Simulation summary

r²SCAN+rVV10 predicts that the tetragonal intermetallic TaCu(110) surface (P4/nmm) has a work function of 4.88 eV.
r²SCAN, against HSE06's band edges gives N on O's site in BaTi4(PO4)6 (R-3) a defect's classical barrier to capture of 0.31 eV and a peak energy of the acceptor's emission of 1.21 eV.
DFT-r2SCAN predicts that the rhombohedral cobalt nickel silicide CoNiSi4(01-12) surface (R-3m) (treated as non-magnetic) has a surface energy of 1.46 J/m².
DFT-r2SCAN gives cubic intermetallic Gd3Ni6Al2 (Im-3m) an energy of the cheapest swap of two unlike atoms of 1.08 eV.
r²SCAN+rVV10 gives the tetragonal intermetallic TmNb2Al4(112) surface (I4/mmm) a surface energy of 2.03 J/m².
DFT-r2SCAN predicts that W3Mn3B4 (Amm2) has a net moment of 0.00 μB per atom.
DFT-r2SCAN gives Sr2Sc2(B2O5)(BO3)2 (P-1) a bulk modulus of 114 GPa.
DFT-r2SCAN predicts that tetragonal calcium zirconium vanadium oxide CaZrV2O8 (I-4) has a Debye mean of the sound speeds of 4.14 km/s, a highest sound speed in any direction of 8.26 km/s, a lowest sound speed in any direction of 3.12 km/s, an acoustic impedance of a polycrystal of 32.8 MRayl and a least lattice thermal conductivity at 300 K by Cahill's model of 1.29 W/(m K).
DFT-HSE06 predicts that monoclinic ordered In0.5Ga0.5AlO3 (C2/m) has a calculated band gap of 4.28 eV.
r²SCANh predicts that rhombohedral Ba16Zr3Ti12WO48 (R3m) has an energy of formation of -3.41 eV per atom.
r²SCAN+rVV10 predicts that Ba2Au17 (R-3m) (no spin) has a volume of 20.0 Å³ per atom.
DFT-r2SCAN gives tetragonal intermetallic Co4Al (I4/m) a net moment of 1.30 μB per atom.
r²SCAN+rVV10 predicts that Rb2Pt2Ge (R-3m) has a barrier to sliding of 0.08 meV/Å² and a barrier to sliding, at the harder gap if there are two of 0.08 meV/Å².
DFT-r2SCAN predicts that the orthorhombic intermetallic Sc5Pd2Ga5(114) surface (Immm) has a surface energy of 1.37 J/m².
TASK predicts that orthorhombic aluminium antimonate (AlSbO4) (Cmmm) has a calculated band gap of 3.39 eV.
DFT-r2SCAN gives the (100) surface of Mg2CrIr5B2 (P4/mbm) an adsorption energy of CO by r2SCAN of -2.817 eV.